First-principles data

[DFT (PBEsol)] AlRhCo2 (Pmmm), (110) surface, 6.3 Å film: net magnetization = 0.82 μB per atom
[r2SCAN meta-GGA] RhCo, film with its surfaces parallel to the (100) planes, thickness ≈ 8 Å, indexed as {0001} in the underlying hexagonal cell: net magnetization = 1.49 μB per atom